Simulation summary

Crystal & Symmetry & Case & Method & Remark & Seebeck coefficient at 900 K and a carrier concentration of 1e+18 cm⁻³ [μV/K] & Seebeck coefficient at 900 K and a carrier concentration of 1e+19 cm⁻³ [μV/K] & Seebeck coefficient at 900 K and a carrier concentration of 1e+20 cm⁻³ [μV/K] & Seebeck coefficient at 900 K and a carrier concentration of 1e+21 cm⁻³ [μV/K] \\
\hline
Y$_2$O$_4$ & C2/m, No. 12 & p-type carriers & r2SCAN + spin-orbit coupling & - & 851 & 653 & 455 & 259 \\
Pb$_2$C$_2$O$_4$Cl$_2$ & C2/m, No. 12 & n-type carriers & r2SCAN + spin-orbit coupling & - & -785 & -587 & -388 & -188 \\
PtRb$_2$As$_2$ & Cmcm, No. 63 & n-type carriers & r2SCAN + spin-orbit coupling & The undoped crystal's own electrons and holes change the coefficient by 10 μV/K or more up to 10¹⁹ per cm³ at 600 K and up to 10²⁰ at 900 K, and the second set's often at heavier doping and lower temperature too. Those values hang on the gap, and on giving electrons and holes the same relaxation time. r2SCAN usually makes a gap too narrow. HSE06 gives these bands a gap of 1.15 eV & -44 & -158 & -321 & -143 \\
cesium hexachloroplumbate(IV) & Fm$\bar{3}$m, No. 225 & p-type carriers & r2SCAN + spin-orbit coupling & - & 844 & 648 & 449 & 253 \\